Formula, Symmetry, Case, Theory, Remark, Result
Co(iPr-amd) adsorbed on Al/Co-terminated CoAl(110), -, "iPr-amd: N,N'-diisopropylacetamidinate", rev-vdW-DF2, this method missed its lab check; the program warned about an electronic state, "formation energy (against Co(s), CH4(g), NH3(g) and H2(g)) 6.08 eV"
gaseous ReI5, -, name: rhenium pentaiodide, ωB97M-V//ωB97X-D3(BJ), -, change in the anion's energy on relaxing from the neutral's geometry -0.70 eV
"2×1-reconstructed Si0.5Ge0.5(100) surface, one F per dimer atom", -, "etch step (*Ge)2(*GeF)SiF + HF(g) → (*Ge)2SiF2 + *GeHF (HF breaking the Si-Ge dimer bond), at a site where one Si atom starts bonded to F at 1.59, Ge at 2.38, Ge at 2.39, Ge at 2.46 Å, 1.22 nm² cell", rev-vdW-DF2//r2SCAN+rVV10, not checked against measurements; one random arrangement of the alloy, adsorption energy before reaction (negative if bound) -0.35 eV; reaction energy (from the separated reactants to the product) -1.49 eV
reaction Ru(EtCp)(dmpd)* → Ru(EtCp)* + dmpd* on Ru(0001) precovered with 0.6 (EtCp) per nm², -, "1.59 nm² cell, dmpd: 2,4-dimethylpentadienyl", r2SCAN+rVV10//rev-vdW-DF2, "the same calculation in rev-vdW-DF2 missed its lab check on clean surfaces' barriers; only an estimate, as no saddle converged", activation barrier from the adsorbed reactant 0.82 eV
lithium fluoride (LiF), Fm-3m, "(110)-oriented surface, 15.5 Å slab, relaxed in the 1×1 cell, cut between atomic planes 1.41 Å apart, with Li and F outermost on both sides", r²SCAN, may be a surface state, depth of the highest filled level below the vacuum level 7.52 eV
a-In-Ga-O (cation ratio In:Ga = 2:1), -, "Ga atom (bonded to 4 O; 2.51 Å from the defect) at an O vacancy holding one H (charge +1; as H on metal; the missing O was bonded to 1 In and 2 Ga; nearest metals Ga at 2.1 Å, Ga at 2.5 Å, In at 3.1 Å, Ga at 3.2 Å and Ga at 3.6 Å)", r²SCAN, such values missed their lab check; a learned potential made the glass, quadrupole coupling C_Q of ⁷¹Ga -19.0 MHz; field-gradient asymmetry η 0.85
tetragonal (P42/nmc) HfO2 with Fe on 6.25% of the cation sites and compensating vacancies on 1.56% of the O sites, -, "stress-free, one quasi-random Hf30Fe2O63 cell", r2SCAN+rVV10, "not checked against measurements; the tetragonal cell is distorted, and is tetragonal only on average", Hill bulk modulus 202 GPa; Hill shear modulus 76 GPa
amorphous InGaZnO4 of low density (5.24 g/cm³), -, "O atom (bonded to 1 In, 1 Ga and 1 Zn; 3.36 Å from the defect) at interstitial H (charge -1; as a hydroxyl; nearest metals Zn at 2.7 Å, In at 2.8 Å, Ga at 2.8 Å, In at 3.0 Å and Zn at 3.1 Å)", HSE06 on r2SCAN geometries, "such values missed their lab check; a learned potential made the glass; metals trap two of the electrons, and in HSE06 such forms are almost never as stable as charge +1; includes a lasting rearrangement of the glass", quadrupole coupling C_Q of ¹⁷O 5.81 MHz
Hf2PbC, P63/mmc, -, LAK, not checked against measurements, Fermi surface area summed over both spins 23.3 Å⁻²; mean Fermi velocity 7.99 ×10⁵ m/s; density of states at the Fermi level 0.364 states/(eV atom)
wurtzite gallium(III) nitride, P6_3mc, "Pb_Ga defect, charge +1", r²SCAN, -, on-site force constant of Pb (softest direction) 21.3 eV/Å²; on-site force constant of Pb (intermediate direction) 22.4 eV/Å²; on-site force constant of Pb (stiffest direction) 22.4 eV/Å²
clean Mo(110), -, "ordered monolayer of the alkyne C20H38 (R-C≡CH → RCC* + ½ H2, R = octadecyl), 4.09 molecules per nm², 2 per cell", optB88-vdW on rev-vdW-DF2 geometries, not checked against measurements, "reaction energy per molecule (from the uncoated surface and the gas, negative if favourable) -5.23 eV"
one Zn atom on a free-standing octahedral (1T) PtSe2 monolayer missing one Se atom from its upper face, -, at the transition state for passing through, r2SCAN+rVV10, -, height above the sheet's mid-plane -0.63 Å; Bader charge of Zn 0.76 e; Hirshfeld moment of Zn 0.01 μB; net spin moment 0 μB; shortest Zn-Se distance 2.41 Å; shortest Zn-Pt distance 2.44 Å
bare α-Al2O3(0001), -, "recoil ejection of O from the surface, kick 25° from the outward normal at a random open azimuth to the O atom, which has 3 O-Al bonds to the surface and lies 0.14 Å below the highest atom, 1.37 nm² cell at 0 K, one trajectory after a recoil of 14.09 eV", r2SCAN molecular dynamics, -, force pulling the O back (at 4.92 fs) 3.05 eV/Å; force pulling the O back (at 9.47 fs) 4.35 eV/Å; force pulling the O back (at 14.58 fs) 4.66 eV/Å; force pulling the O back (at 20.47 fs) 2.87 eV/Å; force pulling the O back (at 28.18 fs) 2.01 eV/Å; force pulling the O back (at 35.47 fs) 1.82 eV/Å
amorphous phase of In-Ga-Zn-O with 2:1:1 cation stoichiometry, -, "H atom (neighbours Zn at 1.70 Å (which has 3 O), Ga at 1.99 Å (2 O), In at 2.14 Å (5 O); nearest O at 2.69 and 2.88 Å) at an O vacancy holding one H (charge -1; as H on metal; the missing O was bonded to 1 In, 1 Ga and 1 Zn; nearest metals Zn at 1.9 Å, In at 2.2 Å, Ga at 2.4 Å, Ga at 3.0 Å and Ga at 3.4 Å)", r²SCAN, "such values missed their lab check, which had only other elements; a learned potential made the glass; metals trap two of the electrons, and in HSE06 such forms are almost never as stable as charge +1; includes a lasting rearrangement of the glass", quadrupole coupling C_Q of ²H 0.037 MHz; field-gradient asymmetry η 0.79
"single Rh adatom at a B-type step on Rh(111) with 50% W in the edge row, at every other site", -, -, transition-state theory on PBEsol, the same calculation in r2SCAN+rVV10 missed its lab check on barriers; the added element's arrangement is assumed, rate per path of descending the step by a hop (25 °C) 2e+06 s⁻¹; rate per path of descending the step by a hop (100 °C) 3.2e+07 s⁻¹; rate per path of descending the step by a hop (250 °C) 7.5e+08 s⁻¹; rate per path of descending the step by a hop (400 °C) 4.3e+09 s⁻¹
methylated a-SiO2 (SiOCH model) with 2.8 Si-CH3 and 1.4 OH per nm², -, "hexafluoroacetylacetone (enol) adsorbed, 1.45 nm² cell, gas at 10 Pa", transition-state theory on r2SCAN+rVV10, not checked against measurements; one patch of a glass that a learned potential made; the slab may have a lower form, "log10 of the equilibrium fractional coverage by the intact molecule, ignoring reactions (250 °C) -6.8"
surface-bound H2O on silicon-terminated tetragonal MoSi2(112), -, -, rev-vdW-DF2, this method missed its lab check on binding energies, harmonic free energy of adsorption at 10 Pa (200 °C) 0.64 eV; harmonic free energy of adsorption at 10 Pa (300 °C) 0.85 eV; harmonic free energy of adsorption at 10 Pa (400 °C) 1.06 eV
Ni(CH3N(CH3)CHCH(CH3)O)(dmap) adsorbed on Si-terminated NiSi2(111), -, dmap: 1-dimethylamino-2-propoxide, rev-vdW-DF2, -, Ni-N bond length within the adsorbate 2.10 Å; longest C-N bond length within the adsorbate 1.51 Å; Ni-C bond length within the adsorbate 2.02 Å
the reaction Ta((CH3)3CN)(N(CH3)2)2(NH3)* → Ta((CH3)3CN)(N(CH3)2)2* + NH3* on N-terminated ε-TaN(10-11), -, -, harmonic transition-state theory on rev-vdW-DF2, this method missed its lab check on barriers, "log10 of the forward rate constant in s⁻¹ (200 °C) 10.2; log10 of the forward rate constant in s⁻¹ (300 °C) 10.9; log10 of the forward rate constant in s⁻¹ (400 °C) 11.4; log10 of the backward rate constant in s⁻¹ (300 °C, per site at unit coverages) -3.0"
a-Ga2O3, -, "H atom (neighbours Ga at 1.65 Å (which has 5 O), Ga at 1.81 Å (3 O); nearest O at 2.45 and 2.54 Å) at an O vacancy holding one H (charge 0; as H on metal; the missing O was bonded to 3 Ga; nearest metals Ga at 1.7 Å, Ga at 1.8 Å, Ga at 1.9 Å, Ga at 3.3 Å and Ga at 3.3 Å)", LAK on r2SCAN geometries, a learned potential made the glass; this form is never the stable one in HSE06, net s spin on the atom (in its PAW sphere) 0.023 electrons
"fluorinated anatase TiO2(001), with 4.7 terminal F per nm²", -, "etch step HCl(g) → Cl (on 1 Ti) + H (on 1 O) (HCl splitting its H-Cl bond, starting over Ti and O), 1.28 nm² cell", HSE06-D3(BJ)//r2SCAN+rVV10, not checked against measurements, adsorption energy before reaction (negative if bound) -0.18 eV; reaction energy (from the separated reactants to the product) -0.60 eV
β-Si3N4(0001) with NH2 and NH coverages of 6.0 and 6.0 nm⁻², -, "etch step (*N)2ZrF2 + H2O(g) → (*N)ZrF2(OH) + *NH (H2O breaking the Zr-N back bond; once the site has reacted with 1 HF; Zr in place of the reacting Si atom; the site also has a dative bond to *NH; the site also has a dative bond to *NH2), 1.50 nm² cell", RPBE//r2SCAN+rVV10, r2SCAN+rVV10 missed its lab check on barriers, activation barrier (from the adsorbed state) 1.81 eV; transition-state energy (relative to the separated reactants) 1.59 eV; reverse barrier 2.07 eV
amorphous In-Ga-Zn oxide (In:Ga:Zn = 1:1:2), -, "In atom (bonded to 5 O; 3.27 Å from the defect) at interstitial H (charge -1; as H on metal; nearest metals Zn at 1.5 Å, In at 2.0 Å, In at 3.3 Å, Zn at 3.6 Å and In at 3.7 Å)", r²SCAN, "such values missed their lab check, which had only other elements; a learned potential made the glass; usually not the lowest form at this charge; includes a lasting rearrangement of the glass; the sign means little, as η is near 1", quadrupole coupling C_Q of ¹¹⁵In 124 MHz; field-gradient asymmetry η 0.93
wurtzite-structure GaN with 33.3% of its cation sites occupied by Y, -, "(0001) film at +1% biaxial strain, one quasi-random Ga32Y16N48 cell, uniform polarization reversal through the layered hexagonal structure", r2SCAN+rVV10, this method missed its lab check; real films switch at far lower fields, intrinsic coercive field from the path's steepest slope (forward) 26.0 MV/cm; intrinsic coercive field from the path's steepest slope (backward) 26.2 MV/cm